Computed values

vapor-phase conversion of ReCl5 to Re(CH3CH(CH3)O)Cl4 by protonolysis with CH3CH(CH3)OH (byproduct HCl) by transition-state theory with Eckart tunneling on ωB97M-V//ωB97X-D3(BJ) (remark: this method missed its lab check on rates; strong spin-orbit coupling is left out) → log10 of the reaction probability per collision (100 °C, high-pressure limit) -4.9, log10 of the reaction probability per collision (200 °C, high-pressure limit) -5.2, log10 of the reaction probability per collision (300 °C, high-pressure limit) -5.3, log10 of the reaction probability per collision (400 °C, high-pressure limit) -5.4
gas-phase insertion pathway from TiBr4 + GeH2 to Ti(GeH2Br)Br3 by transition-state theory with Eckart tunneling on ωB97M-V//ωB97X-D3(BJ) (remark: this method missed its lab check on rates; overstated, as the saddle lies below the reactants; may be far slower at low pressure) → log10 of the reaction probability per collision (100 °C, high-pressure limit) -0.7, log10 of the reaction probability per collision (200 °C, high-pressure limit) -1.3, log10 of the reaction probability per collision (300 °C, high-pressure limit) -1.7, log10 of the reaction probability per collision (400 °C, high-pressure limit) -2.0